DFT results

Calculations on Hg2SeTe (P3m1) (at the lattice parameters of Cd2SeTe) with HISS+SOC (remark: doubtful: the k-mesh, or the interpolation on it, may be too coarse) yield a theoretical band-gap energy of 0.3 eV.

Calculations on inverse Heusler Mn2RuSn (F-43m) ((111) in-plane biaxial strain of -1.5%) with r2SCAN+rVV10 yield a theoretical band-gap energy of 0.0 eV.

With HSE06 hybrid DFT, we obtain for YNi2Ga4 (I4/mmm) a theoretical band-gap energy of 0.0 eV.

With HSE06 hybrid DFT, we obtain for Hf3SnO8 (P2) a theoretical band-gap energy of 5.5 eV.

Calculations on Zn5Pb (R32) (at the lattice parameters of Ni5Pb) with HSE06 hybrid DFT yield a theoretical band-gap energy of 0.0 eV.

With HSE06+D3(BJ), we obtain for TiPtSSe3 (Pm) a theoretical band-gap energy of 0.2 eV.

Calculations on Hf2Pd3Ag (P4mm) (uniaxial strain ∥ [001]: +1%) with HSEsol+SOC yield a theoretical band-gap energy of 0.0 eV.

Calculations on Li2MgZnBi2 (P-4m2) with HSE06 hybrid DFT yield a theoretical band-gap energy of 0.3 eV.

With HSE06 hybrid DFT, we obtain for β-Bi2Ti4O11 ((001) in-plane biaxial strain of -1%) a theoretical band-gap energy of 3.6 eV. In experiments on unstrained Bi2Ti4O11 (monoclinic, C2/c), the optical gap is 3.24 eV (powder, UV-Vis diffuse reflectance).

Calculations on Pb6S5 (C2/m) with WC yield a theoretical band-gap energy of 0.0 eV.

Calculations on r-BS (R-3m) with HSE06+D3(BJ) yield a theoretical band-gap energy of 2.9 eV. When BS (R-3m) is measured, the optical gap is 3.1 eV (rhombohedral (r-BS), powder, absorption onset at 400 nm, p-type, UV-vis absorption).

Calculations on Li5InO4 (P2/m) with M06-2X yield a theoretical band-gap energy of 8.4 eV.

Calculations on NaMg2AlSe4 (I-42m) (at the lattice parameters of NaMg2AlS4) with HSE06 hybrid DFT yield a theoretical band-gap energy of 4.0 eV.

Calculations on Zr3TiO8 (P-43m) (+0.8% biaxial strain in the (001) plane) with HSEsol yield a theoretical band-gap energy of 5.0 eV.

Calculations on LaYMo2N6 (Amm2) with mBEEF yield a theoretical band-gap energy of 1.1 eV.

Calculations on Ca4AsP11 (P1) ((100) in-plane biaxial strain of -2%) with HSE06 hybrid DFT yield a theoretical band-gap energy of 1.8 eV.